Simulation summary

Compound; Case; Method; Remark; Lower limit of log_10[R_uptake(Cu(111))/R_uptake(SiO2)] at 150 °C; Lower limit of log_10[R_uptake(Cu(111))/R_uptake(SiO2)] at 250 °C; Lower limit of log_10[R_uptake(Cu(111))/R_uptake(SiO2)] at 350 °C; Upper limit of log10(R_Cu(111)/R_SiO2) for uptake at 150 °C; Upper limit of log10(R_Cu(111)/R_SiO2) for uptake at 250 °C; Upper limit of log10(R_Cu(111)/R_SiO2) for uptake at 350 °C
bare Cu(111) versus amorphous SiO2 with 4.1 OH per nm²; "initial uptake of HfCl4 after the inhibitor 3-hexyne (100 Pa; a full layer wherever it stays), precursor at 10 Pa"; transition-state theory on optB88-vdW//r2SCAN+rVV10 (no better than guessing on published processes); "r2SCAN+rVV10 missed its lab check on sticking probabilities; first steps on ideal surfaces, not a film's selectivity; one patch of a glass that a learned potential made; the limits are for a further step that takes 1 s or no time; the slab has a lower form; this approach missed its lab check on selectivity; uptake on Cu(111) is rough"; -8.1; -9.6; -10.5; 0.0; 0.0; 0.0